Ag2TiSe3 (Imm2) by hybrid DFT (HSE06) -> calculated minimum direct band gap 1.951 eV
ZrPt2Se3Te3 (P3m1) by rev-vdW-DF2 -> DOS within ~0.2 eV of EF 0.252 states/eV per atom
As2Te5 (C2/m) by rVV10 (remark: without LO-TO splitting) -> maximum zone-center phonon frequency (no LO-TO splitting) 184 cm-1
Ta3Pd (Pm-3n) by r²SCAN-L -> ΔEf -0.12 eV/atom
ZnN6 (C2), +1% [100] uniaxial strain by DFT (PBEsol) -> static dielectric constant ε0 5.1
Ag2HgGeTe4 (I-4), (001) in-plane biaxial strain of +0.75% by DFT (r2SCAN) -> a 6.470 Å, lattice constant c 12.41 Å, calculated density 6.389 g/cm³, avg. NN distance rNN 2.697 Å, smallest first-neighbour distance of germanium 2.628 Å, maximum first-shell Ge–neighbour separation r_max 2.628 Å
Na4Be4AsP3 (I4mm), external pressure of 9 GPa by DFT (r2SCAN) -> lowest optical phonon frequency at Γ (imaginary shown as negative) 153.2 cm-1, average electronic part of the relative permittivity 6.830, long-wavelength index of refraction (isotropic average) 2.614
Zn7Se4S2Te (Cm), +1.8% shear deformation between [001] and [010] by DFT (PBEsol) -> strain energy Es 0.901 meV atom⁻¹, shear stress component 0.725 GPa
Au4PdSn3 (Pmm2) by DFT (PBEsol) -> DOS within ~0.2 eV of EF 0.418 states/eV per atom
Sc3HF2Br3I3 (Cm) by r²SCAN+D3(BJ) -> calculated band gap 2.25 eV
Co2PtNiAlSi (I2_12_12_1), (100) in-plane biaxial strain of -0.5% by DFT (r2SCAN) -> calculated band gap 0.00 eV
KSmSe2 (R-3m), external pressure of 0.5 GPa by DFT (PBEsol) -> cell volume per atom 29.1 Å³ per atom